Simulation summary

According to DFT (r2SCAN), a regular Si-Si bond with added H and Cl near the interface of SiO2 on Si0.75Ge0.25(001) strained to Si (Si<sub>0.75</sub>Ge<sub>0.25</sub> side of interface 1, d = 1.6 Å) (remark: one site in one model; not checked against measurements) has a binding energy (positive if bound) relative to free H and Cl atoms, charge 0 before and after of 3.99 eV, a binding energy (positive if bound) relative to a free H atom and a free Cl atom (Fermi level at the VBM of Si0.75Ge0.25) of 3.99 eV, a binding energy (positive if bound) relative to a free H atom and a free Cl atom (Fermi level at mid-gap of Si0.75Ge0.25) of 3.99 eV and a binding energy (positive if bound) relative to a free H atom and a free Cl atom (Fermi level at the CBM of Si0.75Ge0.25) of 3.99 eV.